First-principles data

According to DFT-HSE06, interstitial Au in zinc-blende GaAs (F-43m) (charge +1) (remark: rough, as an atom is too loosely held to be harmonic) has an on-site IFC of Au (softest axis) of 1.4 eV/Å², a middle eigenvalue of the on-site force-constant matrix of Au of 9.2 eV/Å² and a largest eigenvalue of the on-site force-constant matrix of Au of 9.2 eV/Å².